## amorphous In-Zn-O with In:Zn = 1:2, O atom (bonded to 4 In at 2.09 to 2.31 Å), defect-free, quenched sample 6
HSE06 on r2SCAN geometries results
remark: such values missed their lab check; a learned potential made the glass
quadrupole coupling C_Q of ¹⁷O: 2.23 MHz

## (101)-oriented α-cristobalite SiO2 with 4.9 × 10¹⁴ surface OCH3 groups/cm², surface O atom (bonded to C and Si, and to Al of the adsorbate; 0.9 Å below the adsorbate-free surface's top heavy atom) beside reacted AlMe3 (split into C2H6Al (on O) and C2H6 (with CH3 from the slab, with no bond to the surface)), coverage 0.61 per nm²
r2SCAN+rVV10 results
remark: other products may be lower
bond length O-C: 1.46 Å
bond length O-Si: 1.67 Å
bond length O-Al (to the adsorbate): 2.04 Å

## monoclinic HfO2 (space group P2_1/c, no. 14), aluminum replacing hafnium complexed with tungsten replacing hafnium, charge 0, spin 1/2, about C1 symmetry, nucleus: Al with 6 O at 1.85 to 2.18 Å, part of the defect, 3.8 Å from the atom with the most spin
r2SCAN on HSE06 geometries results
remark: the isotropic part lacks core polarization
isotropic ²⁷Al hyperfine coupling a: 1.90 MHz
axial ²⁷Al hyperfine coupling b (A∥ = a + 2b): 0.47 MHz

## Al3Pt2 (space group P-3m1, no. 164), freestanding 0.63 nm (01-12) film, 9 atomic layers, 300 K, current along [2-1-10]
r2SCAN results
remark: not checked against measurements
ballistic conductance per width (Fermi level shifted by -0.2 eV): 4.72 G₀/nm
ballistic conductance per width (Fermi level shifted by -0.1 eV): 4.80 G₀/nm
ballistic conductance per width (Fermi level shifted by +0.1 eV): 3.91 G₀/nm
ballistic conductance per width (Fermi level shifted by +0.2 eV): 3.49 G₀/nm

## Rh (space group Fm-3m), randomly placed I atoms on Rh sites, 2.9 per 100 lattice sites
PBEsol results
root-mean-square displacement of the atoms from their lattice sites: 0.05 Å
largest principal strain against the perfect crystal at equal volume (in any cell, uncertain by up to 2 points): 0.1 %

## gaseous TaCl3Br, name: bromotrichlorotantalum
G0W0@ωB97X-D3(BJ)//ωB97X-D3(BJ) results
remark: not checked against measurements
binding energy of occupied level 1 (counted from the highest, with levels of like energy grouped): 7.5 eV
binding energy of occupied level 2 (counted from the highest, with levels of like energy grouped): 11.4 eV
binding energy of occupied level 3 (counted from the highest, with levels of like energy grouped): 11.6 eV
binding energy of occupied level 4 (counted from the highest, with levels of like energy grouped): 12.1 eV
binding energy of occupied level 5 (counted from the highest, with levels of like energy grouped): 12.5 eV
binding energy of occupied level 6 (counted from the highest, with levels of like energy grouped): 12.8 eV

## amorphous In-Ga-O with In:Ga = 1:5, Ga atom (bonded to 4 O at 1.82 to 1.88 Å) (the lower in coupling of 2 such), defect-free, quenched sample 5
r2SCAN results
remark: such values missed their lab check; a learned potential made the glass
quadrupole coupling C_Q of ⁷¹Ga: 14.6 MHz
field-gradient asymmetry η: 0.13

## a-In–Ga–Zn–O with cation ratio In:Ga:Zn = 4:2:3, O atom (bonded to 2 In and 2 Zn; 3.08 Å from the defect) at an O vacancy with one H 3.5 Å away (charge -1; as H on metal; the missing O was bonded to 3 In and 1 Zn; the metals nearest to the vacant site are In at 1.9 Å, In at 2.2 Å, In at 2.2 Å, In at 2.4 Å and Zn at 2.9 Å)
HSE06 on r2SCAN geometries results
remark: such values missed their lab check; a learned potential made the glass; it may ionize in a larger cell; metals trap two of the electrons, and in HSE06 such forms are almost never as stable as charge +1
quadrupole coupling C_Q of ¹⁷O: 3.13 MHz